When *NH₃ → *NH₂ + *H on Mo(110) predosed with fluorine to 7.1 atoms nm⁻² (1.12 nm² cell) is calculated with harmonic transition-state theory on rev-vdW-DF2 (remark: this method missed its lab check on clean surfaces' barriers; the barrier may be too high, as the path starts above the reactants' lowest state; the layer rearranges into a higher form than its reference, and a lower one may exist), the log10 of the forward rate constant in s⁻¹ at 200 °C is 4.3, the log10 of the forward rate constant in s⁻¹ at 300 °C is 5.8, the log10 of the forward rate constant in s⁻¹ at 400 °C is 6.9 and the log10(k_rev/s⁻¹) at 300 °C, per site at unit coverages is 2.1.
We ran LAK ΔSCF on r²SCAN geometries on an O atom (neighbours Ga at 1.96 Å (which has 5 O), In at 2.05 Å (5 O), In at 2.09 Å (6 O)) in amorphous In-Ga-Zn oxide (In:Ga:Zn = 2:3:1) (defect-free, quenched sample 2) (remark: not checked against measurements; a learned potential made the glass) and found that its XPS chemical shift ΔEb of the O 1s level relative to its mean in the defect-free film is -0.74 eV.
We ran r²SCAN+rVV10 with HSE06 band edges on the point defect In_As in diarsenic triselenide (No. 12) (on the 4i site with 6 Se neighbours at a mean 2.68 Å) (remark: a further charge may be stable; this method missed its lab check) and found that its only stable charge state is 0.00 e.
When the bimolecular surface reaction of RhCl(PF₃)₂ and Al(CH₃)₂ adsorbates to Al(CH₃)₂Cl and Rh(PF₃)₂ adsorbates on the (211) face of rhodium is calculated with harmonic transition-state theory on optB88-vdW//rev-vdW-DF2 (remark: the same calculation in rev-vdW-DF2 missed its lab check on barriers; a bond is so stretched that an adsorbate may be little more than its pieces; the barrier may be far too high, as the path may not begin at the reactant's lowest pose; only an estimate, as no saddle converged), the log10 k_fwd (s⁻¹ per site, unit coverages) at 200 °C is 5.3, the log10 k_fwd (s⁻¹ per site, unit coverages) at 300 °C is 6.6 and the log10 k_fwd (s⁻¹ per site, unit coverages) at 400 °C is 7.6.
When Co substituting for Ni at the Σ5 (310)[001] symmetric tilt grain boundary in NiAl with the CsCl structure (substituting on the most open Ni site, one solute atom per 0.78 nm²) is calculated with r²SCAN (remark: not checked against measurements), the ΔE_seg from a substitutional site in bulk NiAl (negative = attractive) is 0.04 eV.
We ran RPBE//rev-vdW-DF2 on the CHOH* → CH* + OH* step on the Al-terminated (110) facet of γ-TiAl (remark: not checked against measurements) and found that its reaction energy with each species adsorbed separately is -2.05 eV.
When gaseous ZrI3 (name: zirconium triiodide) is calculated with r²SCAN-D4//ωB97X-D3(BJ), the vertical ionization potential is 7.40 eV.
When Os⁻ formation from gas-phase OsI⁻ by iodine atom loss is calculated with ωB97M-V//ωB97X-D3(BJ) (remark: not checked against measurements; includes a large, rough spin-orbit shift), the dissociation energy at 0 K is 3.36 eV.
We ran B2GP-PLYP-D3(BJ)//ωB97X-D3(BJ) on the gas-phase dissociative ionization e⁻ + W(tBu)Cl5 → WCl5⁺ + tBu + 2 e⁻ (remark: not checked against measurements) and found that its thermodynamic threshold (T = 0 K) is 9.28 eV.
When O₂* on Co/Si-terminated CoSi(100) is calculated with r²SCAN+rVV10//rev-vdW-DF2 (remark: the same calculation in rev-vdW-DF2 missed its lab check; some starts fell apart, so it may be short-lived; the slab's lower magnetic state isn't used), the surface binding energy of the adsorbate, Eb (negative if bound) is -2.28 eV and the formation energy w.r.t. H₂O(g) + H₂(g) is 2.69 eV.
We ran r²SCAN with semicore states on an O atom (bonded to 2 Ga and 1 Zn at 1.83 to 1.97 Å) in underdense amorphous InGaZnO₄ of density 5.24 g/cm³ (defect-free, quenched sample 2) (remark: such values missed their lab check; a learned potential made the glass) and found that its C_Q(¹⁷O) is 5.67 MHz.
We ran rev-vdW-DF2 on Mo in place of one Co atom 4.1 Å below the Al/Co-terminated CoAl(110) surface and found that its z(Mo) − z(top atoms of clean surface) is -4.07 Å, its shift of Mo from its lattice site is 0.07 Å, its shortest d(Mo–Al) is 2.53 Å, its shortest d(Mo–Co) is 2.83 Å, its Bader charge on Mo is -1.95 e and its largest host-lattice atomic displacement u_max is 0.15 Å.
When SrRu2Ge2 (I4/mmm) (r2SCAN structure) is calculated with HSE06 + Boltzmann transport with a constant mean free path (remark: not checked against measurements), the three-axis average of the transverse orbital MR at a field-mean free path product of 100 T nm is 1.0 %, the three-axis average of the transverse orbital MR at a field-mean free path product of 1000 T nm is 36 %, the relative resistivity change from orbital motion in a longitudinal magnetic field, averaged over three axes at Bℓ = 100 T nm is 0.11 % and the relative resistivity change from orbital motion in a longitudinal magnetic field, averaged over three axes at Bℓ = 1000 T nm is 3.1 %.
When a surface Ru atom (bonded to H and 9 Ru, and to C of the adsorbate; 1.2 Å below the adsorbate-free surface's top heavy atom) beside intact adsorbed RuCp2 on (2×2)-O/Ru(0001) (0.25 ML, hcp hollow) (coverage 0.99 per nm²) is calculated with r²SCAN+rVV10, the length of the Ru–H bond is 1.95 Å, the shortest Ru-Ru bond distance is 2.58 Å, the Ru-Ru bond length (max) is 2.72 Å and the Ru–C bond length to the adsorbate is 2.37 Å.
We ran B3LYP-D4/C-PCM on the first transition state in the aqueous cleavage of the Si-N bond of Si(OH)2-NH in the ring Si(OH)2NH(SiH2NH)2 (a cluster model of silicon nitride) by OH⁻ (3 further explicit waters, etchant at 1 mol/L, associative path; at this point: Si-O forms) and found that its Si–N distance to the leaving group is 1.759 Å, its abs(ν_imag) is 178 cm⁻¹, its forming Si–O bond distance is 2.363 Å and its angle θ between the incipient bond and the bond to the leaving group (LG) is 178 deg.
When Y,Ta-codoped polar orthorhombic HfO₂ (Pca2₁) with 12.5% Y and 12.5% Ta on the cation sites (stress-free, one quasi-random Hf24Y4Ta4O64 cell) is calculated with r²SCAN+rVV10, the mean atomic charge of Y from Bader analysis is 2.25 e, the mean atomic charge of Hf from Bader analysis is 2.73 e, the mean atomic charge of Ta from Bader analysis is 3.03 e and the mean atomic charge of O from Bader analysis is -1.35 e.